DFT results

amorphous SiO2 surface bearing 4.1 OH groups per nm², reaction MoF6 → MoF5* + F* at a full inhibitor layer of trimethoxy(propyl)silane (bound by Si(nPr)(OMe)3 + H* → SiC5H13O2* + CH4O; 2.8 per nm²), less one molecule per cell,, 1.45 nm² supercell
functional: r2SCAN+rVV10
remark: not checked against measurements; a product has no bond to the surface, and might desorb; one patch of a glass that a learned potential made; the slab has a lower form
reaction energy (from the separated reactants to the adsorbed products): -1.24 eV

reaction NiCp(NO)* → Ni(cyclo[CCHCHCHCH])(NO)* + H* on Ni(111)
functional: r2SCAN+rVV10//rev-vdW-DF2
remark: this method puts whole depositions too far uphill; a ligand is bound by another atom than usual
reaction energy (each species adsorbed separately): -0.47 eV

the reaction (CH3)3CN* + O* → CH3C(CH2)(CH3)N* + OH* on Mo(321)
functional: r2SCAN+rVV10//rev-vdW-DF2
remark: not checked against measurements
reaction energy (each species adsorbed separately): 0.07 eV

*WOCl4 → *WCl4 + *O over W(110)
functional: RPBE//rev-vdW-DF2
remark: this method puts whole depositions too far uphill
reaction energy (each species adsorbed separately): -0.92 eV

splitting of surface-bound AlH2(N(CH3)2) into surface-bound AlH2 and N(CH3)2 fragments on the Al-terminated (110) face of Al3Ta
functional: r2SCAN+rVV10//rev-vdW-DF2
remark: this method puts whole depositions too far uphill
reaction energy (each species adsorbed separately): 0.64 eV

dissociation of adsorbed Ru(acac)3 into adsorbed Ru(CH3C(O)CHC(CH2)O)(acac)2 and adsorbed H on Ru(0001), acac: acetylacetonate
functional: RPBE//rev-vdW-DF2
remark: this method puts whole depositions too far uphill; an adsorbed state has a lower form, perhaps behind a barrier; close to its periodic image, so may depend on the cell's size
reaction energy (each species adsorbed separately): -0.43 eV

clean TiN(100), reaction MoO2Cl2 → MoO2Cl* + Cl* at a full inhibitor layer of acetylacetone (enol) (bound by Hacac → C5H7O2* + ½ H2; 3.4 per nm²), less one molecule per cell,, 1.78 nm² supercell
functional: r2SCAN+rVV10
remark: not checked against measurements
reaction energy (from the separated reactants to the adsorbed products): -3.81 eV

*AlH2Cl → *AlHCl + *H over Cu(111)
functional: r2SCAN+rVV10//rev-vdW-DF2
remark: this method puts whole depositions too far uphill
reaction energy (each species adsorbed separately): -0.12 eV

HCl(a) → Cl(a) + H(a) dissociation step on the Ir(111) facet
functional: optB88-vdW//rev-vdW-DF2
remark: not checked against measurements
reaction energy (each species adsorbed separately): -1.11 eV

NH3(ad) + Cl(ad) → NH2(ad) + HCl(ad) on TiSi2(021) (C49 phase, Si termination, a < c < b)
functional: r2SCAN+rVV10//rev-vdW-DF2
remark: not checked against measurements
reaction energy (each species adsorbed separately): 0.65 eV

the reaction IrCl* + H* → Ir* + HCl* on Al/Ir-terminated IrAl(110)
functional: r2SCAN+rVV10//rev-vdW-DF2
remark: this method puts whole depositions too far uphill
reaction energy (each species adsorbed separately): 2.16 eV

*Rh(CH2CHCHCH2) → *Rh(CH2CHCCH2) + *H over Rh(211)
functional: optB88-vdW//rev-vdW-DF2
remark: this method puts whole depositions too far uphill
reaction energy (each species adsorbed separately): 0.21 eV